* orthorhombic Np2In5Bi (Pbam): r²SCAN calculated energy gap 0.00 eV
* hexagonal SrHg2F6 (P-6): r2SCAN+rVV10 average volume per atom 13.1 Å³/atom
* monoclinic Cs2InGaSe4 (C2/m): r2SCAN+rVV10 (remark: the crystal is unstable) energy required to release solid Se 1.08 eV atom⁻¹
* orthorhombic Ni6P (Cmcm): GGA-PBE average volume per atom 11.0 Å³/atom